{"compound": "CH₃CH(CH₃)CHC(CH₃)CH₃(ads) on Ru(101̄5)", "method": "detailed balance with unit sticking on r2SCAN+rVV10//rev-vdW-DF2", "remark": "the same calculation in rev-vdW-DF2 missed its lab check on binding energies", "log10 of the desorption rate constant in s⁻¹ at 200 °C": -6.6, "log10 of the desorption rate constant in s⁻¹ at 300 °C": -2.2, "log10 of the desorption rate constant in s⁻¹ at 400 °C": 0.9}
{"compound": "SiH₂I₂ on Co/Si-terminated CoSi(100)", "method": "detailed balance with unit sticking on optB88-vdW//rev-vdW-DF2", "remark": "the same calculation in rev-vdW-DF2 missed its lab check on binding energies; an adsorbate has partly split; some starts fell apart, so it may be short-lived", "log10 of the desorption rate constant in s⁻¹ at 200 °C": -8.0, "log10 of the desorption rate constant in s⁻¹ at 300 °C": -3.7, "log10 of the desorption rate constant in s⁻¹ at 400 °C": -0.7}
{"compound": "SiH₃I adsorbed on the (010) surface of NiSi with mixed Ni/Si termination (lattice parameters b < a < c)", "method": "detailed balance with unit sticking on rev-vdW-DF2", "remark": "this method missed its lab check on binding energies; some starts fell apart, so it may be short-lived", "log10 of the desorption rate constant in s⁻¹ at 200 °C": 4.6, "log10 of the desorption rate constant in s⁻¹ at 300 °C": 6.7, "log10 of the desorption rate constant in s⁻¹ at 400 °C": 8.2}
{"compound": "Cu(hfac)2 adsorbed on Al-terminated θ-CuAl2(001)", "system": "hfac: hexafluoroacetylacetonate", "method": "detailed balance with unit sticking on optB88-vdW//rev-vdW-DF2", "remark": "the same calculation in rev-vdW-DF2 missed its lab check on binding energies", "log10 of the desorption rate constant in s⁻¹ at 200 °C": -50.4, "log10 of the desorption rate constant in s⁻¹ at 300 °C": -38.2, "log10 of the desorption rate constant in s⁻¹ at 400 °C": -29.6}
{"compound": "NHNH(ads) on Ir(111)", "method": "detailed balance with unit sticking on rev-vdW-DF2", "remark": "this method missed its lab check on binding energies", "log10 of the desorption rate constant in s⁻¹ at 200 °C": -4.8, "log10 of the desorption rate constant in s⁻¹ at 300 °C": -1.0, "log10 of the desorption rate constant in s⁻¹ at 400 °C": 1.7}
{"compound": "Al(CH₃)ClF adsorbed on the (110) facet of Al₃Ti with Al as the terminating layer", "method": "detailed balance with unit sticking on r2SCAN+rVV10//rev-vdW-DF2", "remark": "the same calculation in rev-vdW-DF2 missed its lab check on binding energies", "log10 of the desorption rate constant in s⁻¹ at 200 °C": -3.1, "log10 of the desorption rate constant in s⁻¹ at 300 °C": 0.5, "log10 of the desorption rate constant in s⁻¹ at 400 °C": 2.9}
{"compound": "CH3CH2CH3 adsorbed on Si-terminated Mo3Si(110)", "method": "detailed balance with unit sticking on rev-vdW-DF2", "remark": "this method missed its lab check on binding energies", "log10 of the desorption rate constant in s⁻¹ at 200 °C": 11.7, "log10 of the desorption rate constant in s⁻¹ at 300 °C": 12.3, "log10 of the desorption rate constant in s⁻¹ at 400 °C": 12.6}
{"compound": "SiFI₃ on Si-terminated C54-TiSi₂(111)", "method": "detailed balance with unit sticking on r2SCAN+rVV10//rev-vdW-DF2", "remark": "the same calculation in rev-vdW-DF2 missed its lab check on binding energies", "log10 of the desorption rate constant in s⁻¹ at 200 °C": 11.2, "log10 of the desorption rate constant in s⁻¹ at 300 °C": 12.2, "log10 of the desorption rate constant in s⁻¹ at 400 °C": 12.8}
{"compound": "AlH₃(N(CH₃)₃) on the Al/Sc-terminated Al₃Sc(111) surface", "method": "detailed balance with unit sticking on optB88-vdW//rev-vdW-DF2", "remark": "the same calculation in rev-vdW-DF2 missed its lab check on binding energies; some starts fell apart, so it may be short-lived", "log10 of the desorption rate constant in s⁻¹ at 200 °C": 1.8, "log10 of the desorption rate constant in s⁻¹ at 300 °C": 4.4, "log10 of the desorption rate constant in s⁻¹ at 400 °C": 6.2}
{"compound": "HfBr3 adsorbed on Si-terminated HfSi(210) (axes b < c < a)", "method": "detailed balance with unit sticking on optB88-vdW//rev-vdW-DF2", "remark": "the same calculation in rev-vdW-DF2 missed its lab check on binding energies", "log10 of the desorption rate constant in s⁻¹ at 200 °C": -23.6, "log10 of the desorption rate constant in s⁻¹ at 300 °C": -16.4, "log10 of the desorption rate constant in s⁻¹ at 400 °C": -11.4}
{"compound": "AlH3(N(CH3)3) adsorbed on Cu(111)", "method": "detailed balance with unit sticking on optB88-vdW//rev-vdW-DF2", "remark": "the same calculation in rev-vdW-DF2 missed its lab check on binding energies", "log10 of the desorption rate constant in s⁻¹ at 200 °C": 1.4, "log10 of the desorption rate constant in s⁻¹ at 300 °C": 4.1, "log10 of the desorption rate constant in s⁻¹ at 400 °C": 5.9}
{"compound": "AlH2I adsorbed on Al-terminated RuAl(100)", "method": "detailed balance with unit sticking on RPBE//rev-vdW-DF2", "remark": "the same calculation in rev-vdW-DF2 missed its lab check on binding energies", "log10 of the desorption rate constant in s⁻¹ at 200 °C": -3.0, "log10 of the desorption rate constant in s⁻¹ at 300 °C": 0.6, "log10 of the desorption rate constant in s⁻¹ at 400 °C": 3.1}
{"compound": "SiH₂Br₂(ads) on Mo(110)", "method": "detailed balance with unit sticking on rev-vdW-DF2", "remark": "this method missed its lab check on binding energies; some starts fell apart, so it may be short-lived", "log10 of the desorption rate constant in s⁻¹ at 200 °C": -12.0, "log10 of the desorption rate constant in s⁻¹ at 300 °C": -7.0, "log10 of the desorption rate constant in s⁻¹ at 400 °C": -3.5}
{"compound": "CH₃OH on Si-terminated RhSi(011) (MnP prototype, axes b < a < c)", "method": "detailed balance with unit sticking on r2SCAN+rVV10//rev-vdW-DF2", "remark": "the same calculation in rev-vdW-DF2 missed its lab check on binding energies", "log10 of the desorption rate constant in s⁻¹ at 200 °C": 5.9, "log10 of the desorption rate constant in s⁻¹ at 300 °C": 7.6, "log10 of the desorption rate constant in s⁻¹ at 400 °C": 8.8}
{"compound": "O2 adsorbed on Ru/Si-terminated CsCl-type RuSi(110)", "method": "detailed balance with unit sticking on optB88-vdW//rev-vdW-DF2", "remark": "the same calculation in rev-vdW-DF2 missed its lab check on binding energies", "log10 of the desorption rate constant in s⁻¹ at 200 °C": -0.5, "log10 of the desorption rate constant in s⁻¹ at 300 °C": 2.4, "log10 of the desorption rate constant in s⁻¹ at 400 °C": 4.5}
{"compound": "HI adsorbed on the Si-terminated (112) surface of tetragonal WSi₂", "method": "detailed balance with unit sticking on r2SCAN+rVV10//rev-vdW-DF2", "remark": "the same calculation in rev-vdW-DF2 missed its lab check on binding energies; some starts fell apart, so it may be short-lived", "log10 of the desorption rate constant in s⁻¹ at 200 °C": 11.3, "log10 of the desorption rate constant in s⁻¹ at 300 °C": 11.8, "log10 of the desorption rate constant in s⁻¹ at 400 °C": 12.2}
{"compound": "AlCl₃ on Al/Rh-terminated RhAl(110)", "method": "detailed balance with unit sticking on optB88-vdW//rev-vdW-DF2", "remark": "the same calculation in rev-vdW-DF2 missed its lab check on binding energies", "log10 of the desorption rate constant in s⁻¹ at 200 °C": -3.5, "log10 of the desorption rate constant in s⁻¹ at 300 °C": -0.1, "log10 of the desorption rate constant in s⁻¹ at 400 °C": 2.2}
{"compound": "PF₃(ads) on Rh(211)", "method": "detailed balance with unit sticking on RPBE//rev-vdW-DF2", "remark": "the same calculation in rev-vdW-DF2 missed its lab check on binding energies", "log10 of the desorption rate constant in s⁻¹ at 200 °C": 2.8, "log10 of the desorption rate constant in s⁻¹ at 300 °C": 5.2, "log10 of the desorption rate constant in s⁻¹ at 400 °C": 6.8}
{"compound": "NH₃ adsorbed on the (101̄2) facet of TaSi₂ with Si as the terminating layer", "method": "detailed balance with unit sticking on RPBE//rev-vdW-DF2", "remark": "the same calculation in rev-vdW-DF2 missed its lab check on binding energies", "log10 of the desorption rate constant in s⁻¹ at 200 °C": 12.3, "log10 of the desorption rate constant in s⁻¹ at 300 °C": 12.9, "log10 of the desorption rate constant in s⁻¹ at 400 °C": 13.3}
{"compound": "CH3CH2CH3 adsorbed on Mo/Si-terminated tetragonal MoSi2(110)", "method": "detailed balance with unit sticking on r2SCAN+rVV10//rev-vdW-DF2", "remark": "the same calculation in rev-vdW-DF2 missed its lab check on binding energies", "log10 of the desorption rate constant in s⁻¹ at 200 °C": 10.1, "log10 of the desorption rate constant in s⁻¹ at 300 °C": 10.9, "log10 of the desorption rate constant in s⁻¹ at 400 °C": 11.5}
{"compound": "Al(CH3CH(CH2)CH3)2(CH3O) adsorbed on Al-terminated Al3Ta(110)", "method": "detailed balance with unit sticking on optB88-vdW//rev-vdW-DF2", "remark": "the same calculation in rev-vdW-DF2 missed its lab check on binding energies; a bond is so stretched that an adsorbate may be little more than its pieces; some starts fell apart, so it may be short-lived", "log10 of the desorption rate constant in s⁻¹ at 200 °C": -5.9, "log10 of the desorption rate constant in s⁻¹ at 300 °C": -1.5, "log10 of the desorption rate constant in s⁻¹ at 400 °C": 1.5}
{"compound": "CH3OH adsorbed on Sc/Si-terminated ScSi(010) (axes c < a < b)", "method": "detailed balance with unit sticking on r2SCAN+rVV10//rev-vdW-DF2", "remark": "the same calculation in rev-vdW-DF2 missed its lab check on binding energies; the program warned about an electronic state", "log10 of the desorption rate constant in s⁻¹ at 200 °C": 5.7, "log10 of the desorption rate constant in s⁻¹ at 300 °C": 7.4, "log10 of the desorption rate constant in s⁻¹ at 400 °C": 8.5}
{"compound": "AlHCl₂* on γ-TiAl(110) with Al termination", "method": "detailed balance with unit sticking on r2SCAN+rVV10//rev-vdW-DF2", "remark": "the same calculation in rev-vdW-DF2 missed its lab check on binding energies; the slab's lower magnetic state isn't used", "log10 of the desorption rate constant in s⁻¹ at 200 °C": -5.2, "log10 of the desorption rate constant in s⁻¹ at 300 °C": -1.4, "log10 of the desorption rate constant in s⁻¹ at 400 °C": 1.3}
{"compound": "MoF6 adsorbed on Mo/N-terminated β-Mo2N(001)", "method": "detailed balance with unit sticking on r2SCAN+rVV10//rev-vdW-DF2", "remark": "the same calculation in rev-vdW-DF2 missed its lab check on binding energies; may include the slab's own magnetism", "log10 of the desorption rate constant in s⁻¹ at 200 °C": -36.4, "log10 of the desorption rate constant in s⁻¹ at 300 °C": -27.2, "log10 of the desorption rate constant in s⁻¹ at 400 °C": -20.8}